Calculated properties

With ωB97M-V/SMD//B3LYP-D4 with no outer waters, we obtain for aqueous-phase [Au(NH3)2(H2O)2]3+ (square-planar coordination, spin singlet) a q_IAO(Au) of 1.49 e, an avg. IAO charge per bound NH3 of 0.48 e, a mean IAO partial charge on the H₂O ligands of 0.27 e and a max q_IAO(H) of 0.474 e.

With ωB97M-V/SMD//B3LYP-D4 with no outer waters, we obtain for [Au(OH)3(H2O)](aq) (square-planar coordination, spin singlet) a q_IAO(Au) of 1.47 e, an average intrinsic atomic orbital (IAO) charge per OH ligand of -0.56 e, a sum of IAO atomic charges over the coordinated water molecule of 0.20 e and a max q_IAO(H) of 0.456 e.

Calculations on the [AuCl4]⁻ anion in water (square-planar coordination, spin singlet) with ωB97M-V/SMD//B3LYP-D4 with no outer waters yield a q_IAO(Au) of 1.10 e and an average intrinsic atomic orbital (IAO) charge per Cl ligand of -0.53 e.

Calculations on [Au(C5H7O2)(H2O)](aq) (linear, singlet, ligand bound by 1 C; ligand, in any protonation state: acetylacetonate) with ωB97M-V/SMD//B3LYP-D4 with no outer waters yield a q_IAO(Au) of 0.48 e, an intrinsic atomic orbital charge on the acetylacetonate ligand of -0.63 e, a sum of IAO atomic charges over the coordinated water molecule of 0.15 e and a max q_IAO(H) of 0.446 e.

With ωB97M-V/SMD//B3LYP-D4 with no outer waters, we obtain for the [Au(NH3)(OH)(H2O)2]2+ cation in aqueous media (square-planar coordination, spin singlet) a q_IAO(Au) of 1.49 e, an intrinsic atomic orbital charge on the ammonia ligand of 0.45 e, a net IAO charge on coordinated hydroxide of -0.41 e, a mean IAO partial charge on the H₂O ligands of 0.24 e and a max q_IAO(H) of 0.467 e.

Calculations on aqueous [AuCl(H2O)3]²⁺ (square planar, singlet) with ωB97M-V/SMD//B3LYP-D4 with no outer waters yield a q_IAO(Au) of 1.47 e, an IAO charge on the Cl ligand of -0.36 e, a mean IAO partial charge on the H₂O ligands of 0.30 e and a max q_IAO(H) of 0.481 e.

Calculations on aqueous-phase [Au(C2H3N3)(H2O)3]3+ (square planar, singlet, ligand bound by 1 ring N, protonated at ring N; ligand, in any protonation state: 1,2,4-triazole) with ωB97M-V/SMD//B3LYP-D4 with no outer waters yield a q_IAO(Au) of 1.57 e, an intrinsic atomic orbital charge on the 1,2,4-triazole ligand of 0.53 e, a mean IAO partial charge on the H₂O ligands of 0.30 e and a max q_IAO(H) of 0.483 e.

With ωB97M-V/SMD//B3LYP-D4 with no outer waters, we obtain for aqueous [Au(C3H4N2)(OH)(H2O)2]²⁺ (square planar, singlet, ligand bound by 1 ring N, protonated at ring N; ligand, in any protonation state: pyrazole) a q_IAO(Au) of 1.50 e, an intrinsic atomic orbital charge on the pyrazole ligand of 0.40 e, a net IAO charge on coordinated hydroxide of -0.40 e, a mean IAO partial charge on the H₂O ligands of 0.25 e and a max q_IAO(H) of 0.471 e.